Formula & Space group & Functional & Result \\
\hline
monoclinic Nb₂S₅ & C2/m & r2SCAN+rVV10 & density 4.07 g/cm³; energy above competing phases 25 meV/atom; cohesive energy 5.19 eV/atom; states at Fermi level 0.23 per eV per atom \\
monoclinic KAl₂TaO₆ & C2/m & DFT-r2SCAN & density 5.64 g/cm³; energy above competing phases 40 meV/atom; cohesive energy 6.38 eV/atom \\